Computed values

With LDA, we obtain for the (10-10) α2-trititanium aluminide surface (9.9 Å slab) (remark: doubtful: it includes the strain energy of another functional's geometry) a surface energy of 2.33 J/m2.
With r2SCAN+D3(BJ)-ATM, we obtain for the (100) RbICl surface (P-1) (4.6 Å slab) a surface energy of 0.22 J/m2.
Calculations on the (010) BiSn5Se6 surface (C2/m) (6.2 Å slab) with r2SCAN+SOC (remark: doubtful: it includes the strain energy of another functional's geometry) yield a surface energy of 0.45 J/m2.
Calculations on the (10-10) GaIr3Sc2 surface (P-3m1) (7.6 Å slab) with HSE06 (remark: doubtful: it includes the strain energy of another functional's geometry) yield a surface energy of 2.40 J/m2.
Calculations on the (001) PdRu6Nb5 surface (Immm) (19.1 Å slab) with vdW-DF2 (remark: doubtful: it includes the strain energy of another functional's geometry) yield a surface energy of 1.89 J/m2.
With r2SCAN+SOC, we obtain for the (100) surface of NbWMo3 (I4mm) (11.1 Å film) (remark: doubtful: it includes the strain energy of another functional's geometry) a surface energy of 3.62 J/m2.
Calculations on the (001) TlK2Cl3 surface (Immm) (13.3 Å slab) with r2SCAN yield a surface energy of 0.29 J/m2.
With vdW-DF3-opt1, we obtain for the (100) surface of Sc2Cu2Zn3 (C2/m) (8.3 Å film) (remark: doubtful: it includes the strain energy of another functional's geometry) a surface energy of 1.56 J/m2.
With PBEsol, we obtain for the (10-10) GaNi4Zr2Sb surface (P-3m1) (10.7 Å slab) a surface energy of 2.39 J/m2.
With rMS-RPBEl, we obtain for the (001) RhMnP surface (Pnma) (14.0 Å slab) (remark: doubtful: it includes the strain energy of another functional's geometry) a surface energy of 1.49 J/m2.
With WC, we obtain for the (101) ThCr2Si2-type Rh2BaAs2 surface (3.8 Å slab) (remark: doubtful: it includes the strain energy of another functional's geometry) a surface energy of 1.16 J/m2.
With MACE-MPA-0 (machine-learned potential), we obtain for the (10-10) RhScAs surface (P-62m) (5.7 Å slab) a surface energy of 1.46 J/m2.
Calculations on the (110) AgCaSr surface (I4mm) (10.7 Å slab) with HSE06 (remark: doubtful: it includes the strain energy of another functional's geometry) yield a surface energy of 0.45 J/m2.
With mBEEF, we obtain for the (110) Al2SiTe surface (I-42d) (6.3 Å slab) (remark: doubtful: it includes the strain energy of another functional's geometry) a surface energy of 0.77 J/m2.
Calculations on the (11-20) Cd4MgS3Se2 surface (R3m) (6.3 Å slab) with PET-MAD-S 1.6 (machine-learned potential) yield a surface energy of 0.48 J/m2.
Calculations on the (010) CuAgLa2 surface (Pmn2_1) (7.5 Å slab) with PBEsol yield a surface energy of 1.03 J/m2.
Calculations on the (010) surface of LuWO4 (P2/c) (11.0 Å film) with r2SCAN yield a surface energy of 0.84 J/m2.
Calculations on the (100) In2Ag3Ca2 surface (C2/m) (15.3 Å slab) with LDA (remark: doubtful: it includes the strain energy of another functional's geometry) yield a surface energy of 0.92 J/m2.
Calculations on the (11-20) Y4LaSe5 surface (R-3m) (6.1 Å slab) with PET-OMAD-S (machine-learned potential) yield a surface energy of 0.87 J/m2.
With PET-MAD-S 1.6 (machine-learned potential), we obtain for the (10-10) surface of YPdZn (P-62m) (6.2 Å film) a surface energy of 1.51 J/m2.
Calculations on the (010) VZnO3 surface (Cmcm) (10.2 Å slab) with r2SCAN+rVV10 (remark: doubtful: it includes the strain energy of another functional's geometry) yield a surface energy of 0.90 J/m2.
With SOGGA, we obtain for the (11-20) surface of InAlO3 (R3c) (10.3 Å film) (remark: doubtful: it includes the strain energy of another functional's geometry) a surface energy of 1.45 J/m2.
Calculations on the (001) WV surface (Imma) (17.4 Å slab) with r2SCAN yield a surface energy of 3.15 J/m2.
With r2SCAN+rVV10, we obtain for the (001) Sn2AuPd8 surface (Immm) (12.0 Å slab) a surface energy of 1.80 J/m2.